DFT (r2SCAN) gives a Ga atom (bonded to 4 O; 3.76 Å from the defect) at an O vacancy holding one H (charge -1; as H on metal; the missing O was bonded to 3 Ga; nearest metals Ga at 1.8 Å, Ga at 1.8 Å, Ga at 1.9 Å, Zn at 3.6 Å and Ga at 3.6 Å) in amorphous Ga-Zn oxide (Ga:Zn = 5:1) (remark: not checked against measurements; a learned potential made the glass; metals trap two of the electrons; without the cell's charged background, about 0.2 eV higher per unit of positive charge; with the core hole its sign may differ) an initial-state contribution to the Ga 1s binding energy shift from the average over Ga atoms in the defect-free film of -0.01 eV and an initial-state contribution to the Ga 1s binding energy shift, referenced to the same atom with no defect present of 0.14 eV.